rhombohedral Th₃AsN₃ (R3̄, No. 148); r²SCAN shifted to the HSE06 gap; calculated optical absorption onset relative to Eg 0.11 eV; direct absorption edge (α = 10 μm⁻¹) 2.55 eV; direct absorption coefficient at 589 nm 5.8 per μm; η_max of an ideal 0.5 μm thick solar cell (direct transitions only) 27.1 %
TiPtZn (P63/mmc); r²SCAN; reflectivity at 450 nm 55 %; reflectivity at 550 nm 63 %; reflectivity at 633 nm 62 %; reflectivity at 650 nm 61 %
Tl2SmErS4 (P2/m); r²SCAN+rVV10; electron mass 7° off the [101] direction 0.72 mₑ; electron mass 14° off the [101̄] direction 1.1 mₑ; electron mass parallel to the b-axis 1.3 mₑ
TlPdRhF6 (P312); HSE06; calculated band gap 3.19 eV
Mg2Zn2Al (P4/mbm); r²SCAN; light transmittance τv of a 10 nm layer 19 %; spectral width of the hyperbolic regime 0.00 eV; average interband ε₂ between 800 and 2500 nm 49
GdBr2Cl (C2/m); HSE06; calculated Eg (direct) 5.06 eV
monoclinic Ga₂Mg₃Ba₂ (C2/m, No. 12); r²SCAN; G 13.1 GPa; Young's modulus E 34.3 GPa; Poisson's ratio σ 0.31; volumetric mass density 3.83 g/cm^3; incompressibility K 29.1 GPa; universal anisotropy factor AU 6.4
monoclinic Zn₂Rb₂Se₂S (C2/m, No. 12); r²SCAN+rVV10; shortest Zn–S distance 2.26 Å; shortest Zn–Se distance 2.51 Å; shortest Rb–S distance 3.18 Å